Within r²SCAN+U+rVV10, Cr(OH)Br2·H2O (Cm) is found to have an average volume per atom of 13.9 Å3/atom.